Ga3 Sr2 in Cmcm, no. 63, (001) surface plane, t_film = 8.6 Å by HSE (remark: doubtful: it includes the strain energy of another functional's geometry) => E_surf 0.86 J m⁻²
Ir1 Pd3 in I4/mmm, no. 139, (100) surface plane, t_film = 3.9 Å by PET-MAD-S 1.6 (machine-learned potential) => E_surf 1.90 J m⁻²
Rh3 W1 in Pm3̄m, no. 221, (311) surface plane, t_film = 10.4 Å by GGA-PBEsol => E_surf 3.08 J m⁻²
Co8Cu in I4/mmm, (001) surface, 7.0 Å film by r²SCAN => E_surf 2.42 J m⁻²
Ag2 Ga9 Mg3 in C2/m, no. 12, (100) surface plane, t_film = 12.0 Å by MACE-MPA-0 (machine-learned potential) => E_surf 0.60 J m⁻²
SrPtAs in P-6m2, (11-20) surface, 4.3 Å film by GGA-PBEsol => E_surf 0.90 J m⁻²
Cd1 Mg1 Se4 Zn2 in Cm, no. 8, (010) surface plane, t_film = 8.2 Å by LDA (remark: doubtful: it includes the strain energy of another functional's geometry) => E_surf 0.47 J m⁻²
Cs2 F4 V1 in I4/mmm, no. 139, (001) surface plane, t_film = 14.6 Å by vdW-DF2 (remark: not the ground state; doubtful: it includes the strain energy of another functional's geometry) => E_surf 0.17 J m⁻²
U2RhC2 in I4/mmm, (001) surface, 18.5 Å film by optB86b-vdW (remark: doubtful: it includes the strain energy of another functional's geometry) => E_surf 2.36 J m⁻²
Mg2 S1 Se1 in I4̄2d, no. 122, (110) surface plane, t_film = 8.2 Å by GAM => E_surf 0.50 J m⁻²
Cd1 Hg2 Te5 Zn2 in I4̄m2, no. 119, (100) surface plane, t_film = 6.7 Å by LDA (remark: doubtful: it includes the strain energy of another functional's geometry) => E_surf 0.43 J m⁻²
Ag4 Al3 in Cm, no. 8, (010) surface plane, t_film = 7.4 Å by MACE-MPA-0 (machine-learned potential) => E_surf 0.85 J m⁻²
F6 Ra1 Sr2 in I4/mmm, no. 139, (100) surface plane, t_film = 4.2 Å by PET-MAD-S 1.6+D3(BJ) (machine-learned potential) => E_surf 0.62 J m⁻²
Pd1 Si1 Zr1 in P6̄2m, no. 189, (101̄0) surface plane, t_film = 22.8 Å by HSE (remark: doubtful: it includes the strain energy of another functional's geometry) => E_surf 2.40 J m⁻²
Co3Ni8 in C2/m, (100) surface, 11.3 Å film by HSEsol (remark: doubtful: it includes the strain energy of another functional's geometry) => E_surf 2.19 J m⁻²
Cu3 In2 Pd4 in C2/m, no. 12, (010) surface plane, t_film = 8.1 Å by r²SCAN => E_surf 1.40 J m⁻²
In3 Pd1 Sc4 in P4/mmm, no. 123, (110) surface plane, t_film = 4.6 Å by HSEsol (remark: doubtful: it includes the strain energy of another functional's geometry) => E_surf 1.20 J m⁻²
Ge3 Se2 Te1 in P2₁/m, no. 11, (010) surface plane, t_film = 6.1 Å by r²SCAN (remark: doubtful: it includes the strain energy of another functional's geometry) => E_surf 0.31 J m⁻²
Au1 Cu2 In1 Sn4 in P3̄m1, no. 164, (101̄0) surface plane, t_film = 11.3 Å by BEEF-vdW (remark: doubtful: it includes the strain energy of another functional's geometry) => E_surf 0.53 J m⁻²
Ta10 W1 in C2/m, no. 12, (100) surface plane, t_film = 11.7 Å by r²SCAN => E_surf 2.91 J m⁻²
CrMn2C in Cmcm, (110) surface, 5.1 Å film by MACE-MPA-0 (machine-learned potential) => E_surf 3.06 J m⁻²
O4 Sb1 V1 in P2₁/c, no. 14, (001) surface plane, t_film = 7.7 Å by HSE (remark: not the ground state; doubtful: it includes the strain energy of another functional's geometry) => E_surf 1.34 J m⁻²
Ga2 N3 Sc1 in Cmc2₁, no. 36, (010) surface plane, t_film = 8.6 Å by GGA-PBEsol => E_surf 1.64 J m⁻²
Al8 Mo3 in C2/m, no. 12, (100) surface plane, t_film = 13.5 Å by r²SCAN+SOC => E_surf 2.46 J m⁻²